Relaxed structures from a DFT study of an O vacancy in amorphous InGaZnO4 of low density (4.75 g/cm³)

They can include metastable forms and reference structures, such as a clean host or a free molecule. Learned potentials proposed many of the starting structures, and made any amorphous part.

A periodic cell (Ga24In24O95Zn24, charge +2), relaxed in r2SCAN:
167
Lattice="13.9776 0 0 0 13.9776 0 0 0 13.9776" pbc="T T T"
In 5.858 4.059 0.002
O 2.106 1.346 0.154
O 13.312 10.248 0.248
O 13.217 0.291 0.271
Zn 3.927 0.539 0.302
O 12.798 3.008 0.279
In 0.543 4.375 0.262
O 10.529 12.638 0.266
O 2.317 5.666 0.547
O 10.718 5.294 0.711
O 10.264 9.598 0.773
Ga 10.651 7.76 0.873
Ga 8.899 5.561 0.97
O 8.8 7.385 0.965
O 7.593 11.498 1.137
In 11.641 11.043 1.185
In 5.288 7.481 1.319
Zn 10.859 3.559 1.47
O 6.317 9.201 1.524
In 8.369 9.47 1.484
Ga 12.86 1.586 1.554
O 3.392 8.32 1.609
In 0.838 12.043 1.608
Ga 2.052 7.049 1.706
O 0.301 7.627 1.781
O 4.266 11.417 1.887
O 4.67 0.691 1.987
O 5.751 3.635 2.038
Ga 6.034 11.01 2.029
Zn 1.87 1.304 2.191
O 0.203 4.624 2.34
O 1.416 10.202 2.318
O 12.883 12.444 2.277
O 2.067 13.419 2.429
O 2.869 2.957 2.467
O 11.336 7.278 2.541
Ga 3.204 9.987 2.491
O 11.547 2.33 2.706
O 8.656 4.84 2.69
Ga 4.638 2.36 2.791
O 0.114 1.637 2.859
Zn 3.856 13.144 2.986
In 13.105 6.3 3.074
O 5.566 6.444 3.113
Zn 6.762 4.735 3.228
O 12.053 10.073 3.165
Ga 1.897 4.257 3.302
O 2.36 6.145 3.311
Zn 0.061 9.314 3.425
O 9.016 9.58 3.48
O 6.315 10.987 3.874
Ga 12.654 11.7 3.942
In 13.088 2.952 4.149
Ga 4.022 6.086 4.134
In 10.866 8.63 4.12
O 3.68 9.794 4.227
In 9.875 5.092 4.334
O 5.106 2.152 4.526
O 12.023 4.858 4.499
O 13.373 7.755 4.579
Ga 7.784 10.242 4.659
O 0.103 10.937 4.734
O 0.918 3.754 4.777
O 3.551 4.464 4.849
O 11.393 12.635 4.848
O 4.163 13.073 4.853
Zn 6.34 7.129 5.105
O 6.71 5.132 5.158
O 10.042 6.948 5.163
In 4.734 11.187 5.351
Zn 11.596 0.337 5.481
Zn 5.177 3.704 5.598
O 4.485 7.039 5.595
Zn 3.415 8.549 5.645
O 7.291 8.702 5.638
Zn 4.982 0.599 5.654
O 8.38 11.68 5.676
O 12.397 1.965 5.892
O 9.33 3.789 5.856
Zn 10.269 11.495 5.905
Zn 2.04 4.461 6.09
O 10.467 9.537 6.05
O 6.882 0.564 6.197
Zn 12.234 5.23 6.364
O 1.735 8.727 6.529
Zn 0.454 10.51 6.467
In 0.067 7.562 6.58
In 8.982 8.037 6.61
Ga 7.388 12.843 6.692
Zn 9.738 2.287 6.867
O 0.187 5.505 6.924
In 7.62 4.476 6.957
O 5.892 11.846 7.018
O 4.118 9.824 7.051
O 10.556 0.619 7.223
O 5.793 3.55 7.462
O 13.188 9.193 7.497
O 8.351 6.249 7.631
O 4.495 1.267 7.673
O 10.684 11.752 7.784
O 2.527 4.37 7.904
In 12.405 1.592 8.026
O 11.524 5.679 8.025
O 1.448 11.083 7.959
In 6.696 1.418 8.1
Ga 2.604 9.56 8.117
Zn 3.966 3.175 8.239
In 11.264 9.746 8.152
O 8.345 2.815 8.287
O 8.062 13.468 8.312
Zn 4.936 11.096 8.37
Ga 9.854 13.248 8.422
Ga 0.803 4.52 8.479
O 9.946 8.163 8.51
O 0.093 2.788 8.646
Ga 9.878 6.317 8.672
O 13.413 0.057 8.97
O 11.096 2.854 9.053
O 2.615 13.652 9.325
Ga 4.095 0.738 9.425
O 1.617 8.623 9.369
Zn 0.077 9.813 9.389
Ga 2.147 11.917 9.49
O 3.588 10.76 9.57
In 1.103 1.176 9.655
Ga 9.4 3.298 9.756
In 12.035 4.582 9.832
O 12.296 10.442 9.806
O 3.086 2.251 9.95
O 13.975 5.356 9.884
O 5.858 0.801 9.974
O 9.807 5.093 10.032
In 12.479 12.5 10.097
O 10.572 13.485 10.056
O 0.681 11.59 10.504
Zn 2.021 8.078 11.118
O 8.875 2.404 11.246
Zn 9.608 0.478 11.417
Zn 0.921 5.462 11.562
O 2.666 6.408 11.643
O 1.113 1.011 11.672
O 11.784 4.172 11.853
In 6.355 0.738 12.008
O 11.377 0.978 12.191
In 2.83 2.338 12.18
O 12.642 12.364 12.157
O 0.861 9.009 12.298
O 8.117 13.697 12.445
O 4.333 0.696 12.459
O 1.392 3.818 12.46
In 0.269 11.015 12.476
Ga 11.591 2.657 12.845
O 4.166 3.864 12.796
Ga 8.509 3.023 13.003
Ga 3.459 5.563 13.054
Zn 11.815 5.692 13.05
O 13.784 6.04 13.139
O 6.831 2.331 13.219
Ga 0.897 0.222 13.281
Ga 11.798 13.525 13.256
O 11.641 7.595 13.353
O 1.338 12.439 13.584
O 7.904 4.677 13.697
In 13.627 8.148 13.749
O 5.115 6.115 13.821
O 10.034 2.646 13.905
Zn 8.597 12.647 13.967

A periodic cell (Ga24In24O95Zn24, charge +2), relaxed in HSE06:
167
Lattice="13.9776 0 0 0 13.9776 0 0 0 13.9776" pbc="T T T"
O 2.117 1.326 0.163
In 0.527 4.415 0.238
O 13.273 10.212 0.205
O 13.214 0.321 0.286
Zn 3.928 0.515 0.306
O 12.789 3.034 0.257
O 10.543 12.615 0.264
O 2.306 5.692 0.509
O 10.709 5.304 0.702
O 10.256 9.592 0.79
Ga 10.653 7.757 0.863
Ga 8.898 5.566 0.967
O 8.804 7.386 0.964
O 7.577 11.483 1.126
In 11.651 11.018 1.176
In 5.272 7.478 1.309
Ga 12.869 1.64 1.545
Zn 10.825 3.56 1.466
O 6.31 9.191 1.479
In 8.354 9.465 1.456
O 3.392 8.319 1.638
Ga 2.047 7.05 1.693
O 0.299 7.612 1.742
In 0.859 12.071 1.66
O 4.258 11.408 1.889
O 4.672 0.693 1.99
O 5.767 3.624 2.018
Ga 6.021 10.988 2.016
Zn 1.876 1.316 2.203
O 0.205 4.658 2.308
O 1.404 10.211 2.319
O 12.889 12.404 2.271
O 2.881 2.964 2.484
O 11.354 7.296 2.532
Ga 3.19 9.991 2.505
O 2.067 13.436 2.489
O 11.558 2.356 2.706
O 8.686 4.834 2.691
O 0.118 1.689 2.849
Ga 4.651 2.363 2.787
Zn 3.871 13.149 3
In 13.112 6.315 3.068
O 5.572 6.428 3.083
Zn 6.781 4.728 3.214
O 12.032 10.066 3.176
Ga 1.877 4.262 3.274
O 2.383 6.124 3.276
Zn 0.055 9.326 3.451
O 8.97 9.579 3.454
O 6.28 10.946 3.864
Ga 12.633 11.691 3.942
Ga 4.034 6.073 4.107
In 10.796 8.641 4.075
In 13.08 2.949 4.17
O 3.628 9.843 4.253
In 9.868 5.081 4.357
O 5.127 2.161 4.518
O 12.01 4.858 4.505
O 13.462 7.722 4.571
Ga 7.758 10.238 4.652
O 0.08 10.948 4.749
O 0.902 3.791 4.756
O 11.381 12.63 4.843
O 3.569 4.473 4.858
O 4.178 13.073 4.87
O 10.001 6.957 5.122
Zn 6.342 7.123 5.107
O 6.728 5.131 5.152
In 4.729 11.194 5.366
Zn 11.572 0.327 5.5
O 4.481 7.058 5.546
Zn 5.192 3.711 5.596
O 7.303 8.696 5.639
O 8.354 11.693 5.638
Zn 4.986 0.614 5.652
Zn 3.416 8.564 5.651
O 12.416 1.945 5.9
O 9.328 3.791 5.877
Zn 10.238 11.484 5.883
O 10.46 9.524 6.021
Zn 2.054 4.45 6.072
O 6.869 0.554 6.227
Zn 12.246 5.235 6.373
Zn 0.468 10.509 6.476
In 0.09 7.565 6.578
In 8.991 8.038 6.599
O 1.742 8.729 6.554
Ga 7.384 12.833 6.702
Zn 9.764 2.313 6.935
O 0.177 5.517 6.939
In 7.62 4.482 6.961
O 5.904 11.816 7.023
O 4.121 9.815 7.068
O 10.579 0.62 7.252
O 5.804 3.564 7.466
O 13.183 9.178 7.489
O 8.353 6.255 7.623
O 4.499 1.289 7.699
O 10.635 11.723 7.763
O 2.517 4.356 7.892
In 12.428 1.582 8.033
O 11.508 5.695 8.028
O 1.453 11.082 7.984
In 6.69 1.42 8.109
Ga 2.611 9.561 8.136
In 11.269 9.752 8.135
O 8.33 2.819 8.305
Zn 3.973 3.191 8.268
O 8.076 13.462 8.305
Zn 4.979 11.039 8.39
Ga 9.863 13.231 8.43
Ga 0.797 4.492 8.464
O 9.943 8.18 8.494
O 0.128 2.745 8.622
Ga 9.868 6.337 8.672
O 13.407 0.06 9.012
O 11.089 2.879 8.997
O 2.625 13.646 9.348
Ga 4.097 0.743 9.438
O 1.627 8.629 9.384
Zn 0.089 9.828 9.383
Ga 2.165 11.908 9.515
O 3.605 10.756 9.584
In 1.112 1.159 9.677
Ga 9.399 3.309 9.757
In 12.01 4.598 9.821
O 12.303 10.47 9.771
O 13.962 5.298 9.875
O 5.863 0.794 9.979
O 3.088 2.244 9.976
O 9.794 5.105 10.023
In 12.486 12.502 10.134
O 10.572 13.454 10.067
O 0.708 11.571 10.536
Zn 2.054 8.098 11.136
O 8.905 2.412 11.247
Zn 9.605 0.463 11.423
Zn 0.935 5.442 11.539
O 2.675 6.398 11.618
O 1.125 1.006 11.688
O 11.749 4.161 11.827
In 6.351 0.733 12.009
O 11.36 0.97 12.221
In 2.832 2.333 12.199
O 12.686 12.39 12.178
O 0.903 9.015 12.336
O 8.1 13.692 12.449
O 4.346 0.693 12.466
O 1.404 3.813 12.477
In 0.296 11.012 12.507
Ga 11.573 2.66 12.841
O 4.168 3.862 12.797
Ga 8.503 3.038 12.989
Ga 3.461 5.561 13.035
Zn 11.793 5.69 13.03
O 13.764 6.04 13.092
O 6.825 2.352 13.174
Ga 0.891 0.222 13.296
O 11.636 7.595 13.343
Ga 11.811 13.524 13.28
O 1.323 12.442 13.632
O 7.896 4.68 13.703
In 13.62 8.136 13.724
O 5.109 6.118 13.814
O 10.018 2.657 13.9
In 5.856 4.063 13.97
Zn 8.603 12.639 13.97
